{"compound": "gallium monoarsenide", "system": "Se on the As site next to a Ga-on-As antisite defect", "method": "DFT-r2SCAN", "lowest energy found at a separation of 5.67 Å relative to the nearest-neighbor pair (charge state -1) [eV]": 0.18}
{"compound": "cubic carbon", "space_group": "Fd-3m", "system": "substitutional P dopant next to a substitutional P dopant", "method": "DFT-r2SCAN", "lowest energy found at a separation of 2.52 Å relative to the nearest-neighbor pair (charge state +2) [eV]": -1.79, "lowest energy found at a separation of 2.95 Å relative to the nearest-neighbor pair (charge state +2) [eV]": -1.95, "lowest energy found at a separation of 3.56 Å relative to the nearest-neighbor pair (charge state +2) [eV]": -2.02}